Simulation summary

With harmonic transition-state theory on rev-vdW-DF2, we obtain for the reaction Ir(EtCp)(cod)* → Ir(cod)* + (EtCp)* on Ir(211) precovered with 7.7 CO per nm² (1.82 nm² cell, cod: 1,5-cyclooctadiene) (remark: this method missed its lab check on clean surfaces' barriers; DFT didn't follow the whole path; may be too fast, as any rise to the separated fragments isn't counted) a log₁₀ of the forward rate constant k_f (s⁻¹) at 200 °C of 2.5, a log₁₀ of the forward rate constant k_f (s⁻¹) at 300 °C of 4.3 and a log₁₀ of the forward rate constant k_f (s⁻¹) at 400 °C of 5.6.
Calculations on the reaction Ru(cyclo[CCHCHCHCHCH])* → Ru* + cyclo[CCHCHCHCHCH]* on Ru(0001) with harmonic transition-state theory on optB88-vdW//rev-vdW-DF2 (remark: the same calculation in rev-vdW-DF2 missed its lab check on barriers; an adsorbate's ring lies on the surface, and has nearly left its metal) yield a log₁₀ of the forward rate constant k_f (s⁻¹) at 200 °C of 9.3, a log₁₀ of the forward rate constant k_f (s⁻¹) at 300 °C of 10.0 and a log₁₀ of the forward rate constant k_f (s⁻¹) at 400 °C of 10.4.
Calculations on *MoO₂I₂ → *MoO₂I + *I on CH₃*-precovered Mo(321), 7.2 CH₃* nm⁻² (periodic surface cell of 1.11 square nanometres) with harmonic transition-state theory on optB88-vdW//rev-vdW-DF2 (remark: the same calculation in rev-vdW-DF2 missed its lab check on clean surfaces' barriers; the layer rearranges into a higher form than its reference, and a lower one may exist; the search may have missed a lower arrangement of the layer; no saddle, and the path may rise further; may be too fast, as any rise to the separated fragments isn't counted) yield a log₁₀ of the forward rate constant k_f (s⁻¹) at 200 °C of 3.8, a log₁₀ of the forward rate constant k_f (s⁻¹) at 300 °C of 5.3, a log₁₀ of the forward rate constant k_f (s⁻¹) at 400 °C of 6.3 and a log10 of the unblocked reaction probability per gas-surface encounter at 300 °C (no blocking by the layer) of 0.0.
Calculations on the surface reaction CH₃C(N)NC_ads → CH₂C(N)NC_ads + H_ads on RuAl(110), Al/Ru termination with harmonic transition-state theory on RPBE//rev-vdW-DF2 yield a log₁₀ of the forward rate constant k_f (s⁻¹) at 200 °C of 0.6, a log₁₀ of the forward rate constant k_f (s⁻¹) at 300 °C of 2.6, a log₁₀ of the forward rate constant k_f (s⁻¹) at 400 °C of 4.0 and a log₁₀(k_−1/s⁻¹), reverse step, per site with θ = 1 for each reacting adsorbate, T = 300 °C of 6.2.
Calculations on *(CH₃)₃CNH₂ → *CH₃C(CH₂)(CH₃)NH₂ + *H on PF₃*-precovered Rh(111), 3.0 PF₃* nm⁻² (periodic surface cell of 1.01 square nanometres) with harmonic transition-state theory on r2SCAN+rVV10//rev-vdW-DF2 (remark: the same calculation in rev-vdW-DF2 missed its lab check on clean surfaces' barriers; the slab's lower magnetic state isn't used; may be too fast, as any rise to the separated fragments isn't counted) yield a log₁₀ of the forward rate constant k_f (s⁻¹) at 200 °C of 5.2, a log₁₀ of the forward rate constant k_f (s⁻¹) at 300 °C of 6.4 and a log₁₀ of the forward rate constant k_f (s⁻¹) at 400 °C of 7.3.
With harmonic transition-state theory on r2SCAN+rVV10//rev-vdW-DF2, we obtain for the reaction Ni(iPr-amd)2* + H* → Ni(iPr-amd)* + HiPr-amd* on Si-terminated NiSi2(111) (HiPr-amd: N,N'-diisopropylacetamidine, iPr-amd: N,N'-diisopropylacetamidinate) (remark: the same calculation in rev-vdW-DF2 missed its lab check on barriers; the path may rise further; only an estimate, as no saddle converged) a log10 k_fwd (s⁻¹ per site, unit coverages) at 200 °C of -4.3, a log10 k_fwd (s⁻¹ per site, unit coverages) at 300 °C of -1.4, a log10 k_fwd (s⁻¹ per site, unit coverages) at 400 °C of 0.7 and a log₁₀(k_−1/s⁻¹), reverse step, per site with θ = 1 for each reacting adsorbate, T = 300 °C of -16.4.